orthorhombic AlIr₂La₂ (space group Immm)
functional: r2SCAN
volume: 22.4 Å³ per atom

rhombohedral Bi₂PtTe (space group R3̄m)
functional: r²SCAN+rVV10
volume: 27.3 Å³ per atom

Pt3CuAl (space group Cmcm)
functional: r2SCAN
volume: 14.1 Å³ per atom

hexagonal AsNiTi (space group P6̄2m)
functional: r2SCAN
volume: 13.7 Å³ per atom